With DFT-PBE, we obtain for K3NaGa6 (I4mm) a hole effective mass mh* harmonically averaged over directions of 0.558 m0.
Calculations on a sheet of BN (P-6m2) (2 layers) with non-SCC DFTB+LJ (tight binding) yield a hole effective mass mh* harmonically averaged over directions of 0.652 m0.
With DFT (LDA), we obtain for Mg2CdZnS4 (Pm) a hole effective mass mh* harmonically averaged over directions of 0.634 m0.
Calculations on HfSiO4 (Cmmm) with DFT-PBEsol yield a hole effective mass mh* harmonically averaged over directions of 1.645 m0 and a highest zone-center phonon frequency of the computed cell of 853.1 cm-1.